Simulation summary

crystal  system  theory  B–N distance (bond formed in the reaction) [angstrom]  Mayer bond order of the new B–N bond made by the reaction
intermediate of the gas-phase ligand exchange Ta((CH3)3CN)(N(CH3)2)3 + BH3 → TaH((CH3)3CN)(N(CH3)2)2 + BH2N(CH3)2  singlet state, old and new bonds both present  ωB97X-D3(BJ)  1.56  0.84